Task: estimate the r2SCAN+rVV10 result for the defect chalcopyrite CdGa2S4 (100) surface (I-4, no. 82).
Answer: ionization energy 6.58 eV

Task: estimate the DFT-r2SCAN result for Fe5Co4Ge (C2/m).
Answer: incompressibility 185 GPa

Task: estimate the diffusion Monte Carlo on cohesion (with LDA's fixed nodes) result for Sr2MgTeO6 (C2/m, no. 12).
Answer: DMC cohesive energy 4.80 eV per atom

Task: estimate the r2SCAN+U result for the BaMn2Fe4O11 (010) surface (Cc, no. 9).
Answer: surface energy γ 1.56 J/m²

Q: What does DFT-r2SCAN give for ZrRh6Ge3P (P-6m2, no. 187)?
A: The formation energy per atom is -0.74 eV per atom.

Task: estimate the r2SCAN+rVV10 result for Y2SiSe (Cmcm, no. 63).
Answer: incompressibility 87 GPa

Task: estimate the DFT-r2SCAN result for K2In2SnO6 (Cmcm, no. 63).
Answer: net magnetization 0.00 μB per atom

Q: What does r2SCAN+U give for Dy2NiMnO6 double perovskite?
A: The V/N is 10.8 Å3/atom.

Q: What does DFT-r2SCAN give for V2MoRu (Fm-3m, no. 225)?
A: The V/N is 13.8 Å3/atom.

Q: What does DFT-HSE06 give for LaZn3As3 (Pnma)?
A: The calculated band-gap energy is 0.42 eV.

Q: What does DFT-r2SCAN give for Fe4Al3Si (P4/mmm) (no spin)?
A: The shear elastic modulus is 130 GPa and the modulus of elasticity in tension is 324 GPa.

Q: What does DFT-r2SCAN give for LiVN2 (Pna21, no. 33)?
A: The density is 3.19 g/cm³, the energy relative to competing phases is -1 meV/atom and the cohesive energy of the solid is 4.97 eV per atom.

Task: estimate the DFT-r2SCAN result for Li3OBr (P63/mmc, no. 194).
Answer: density 2.46 g/cm³, energy relative to competing phases 135 meV/atom and cohesive energy of the solid 3.53 eV per atom

Q: What does DFT-PBEsol give for VCr2C2 (Cmcm, no. 63)?
A: The formation energy per atom is -0.28 eV per atom.

Q: What does spin-polarised G₀W₀@HSE06 give for MnSb2F12 (P-1, no. 2) (start: HSE06)?
A: The onset of empty d states above EC in HSE06-based G0W0 is 3.87 eV.

Q: What does DD-r2SCANH with spin-orbit coupling give for CaZr(BO3)2 (R-3)?
A: The smallest vertical gap relative to the band gap Eg, both from DD-r2SCANH is 0.00 eV.

Q: What does DFT-r2SCAN give for the NdFe2Ge2 (105) surface (I4/mmm, no. 139)?
A: The WF is 3.65 eV.

Task: estimate the DFT-r2SCAN result for LiWRu2 (Fm-3m, no. 225).
Answer: incompressibility 239 GPa

Q: What does DFT-r2SCAN give for HfMnAl (Amm2, no. 38)?
A: The density is 8.69 g/cm³, the energy relative to competing phases is 1 meV/atom, the cohesive energy of the solid is 4.78 eV per atom and the D(EF) is 0.61 per eV per atom.

Q: What does r2SCAN+rVV10 give for BaAs2 (Pc, no. 7)?
A: The density is 5.40 g/cm³, the energy relative to competing phases is -3 meV/atom and the cohesive energy of the solid is 3.77 eV per atom.

Task: estimate the DFT-r2SCAN result for Ag2AsSe3 (P-1, no. 2).
Answer: shear elastic modulus 9 GPa and modulus of elasticity in tension 25 GPa

Q: What does r2SCAN+rVV10 give for the AgAlO2 (10-10) surface (P63/mmc, no. 194)?
A: The surface energy γ is 1.27 J/m².

Task: estimate the DFT-HSE06 result for O'3-NaNiO2 (C2/m, no. 12).
Answer: calculated band-gap energy 2.43 eV

Q: What does the RPA on the spins' coupling (on r2SCAN+U's orbitals) give for BaCaFe4O7 (Cc, no. 9)?
A: The RPA energy difference ΔE = E(AFM) − E(FM) is -133 meV per magnetic atom.

Task: estimate the DFT-r2SCAN result for tetragonal PdO.
Answer: density 8.13 g/cm³, energy relative to competing phases -128 meV/atom and cohesive energy of the solid 4.06 eV per atom
Experiment gives it a density of 8.3 g/cm³ (tetragonal, 298 K) and a cohesive energy of 741 kJ/mol (heats of formation).

Task: estimate the DFT-HSE06 result for LiSr2Nb3O10 (I-4m2, no. 119).
Answer: calculated direct gap Eg^dir 3.47 eV, density 4.82 g/cm³ and energy relative to competing phases 34 meV/atom

Task: estimate the DFT-r2SCAN result for ZnAlON (Pmc21, no. 26).
Answer: net magnetization 0.00 μB per atom

Task: estimate the DFT-r2SCAN result for Be2TeSe (P-4m2).
Answer: shear elastic modulus 49 GPa and modulus of elasticity in tension 118 GPa

Task: estimate the DFT-r2SCAN result for MoMnB3 (Cmcm, no. 63).
Answer: largest site-resolved magnetic moment 2.99 μ_B, magnetization 0.00 T, unsigned degree of spin polarisation at EF 0.00 % and energetic preference for ferromagnetism over the lowest-lying alternative ordering -83.6 meV per magnetic atom

Q: What does DFT-r2SCAN give for the Zr2ZnC (041) surface (Cmcm, no. 63)?
A: The WF is 3.84 eV.

Task: estimate the DFT-HSE06 result for SrCl2F8 (I422).
Answer: calculated band-gap energy 5.41 eV

Q: What does rev-vdW-DF2 give for Sc2ZrTe4 (C2/m, no. 12)?
A: The density is 5.87 g/cm³, the energy relative to competing phases is 27 meV/atom and the D(EF) is 0.31 per eV per atom.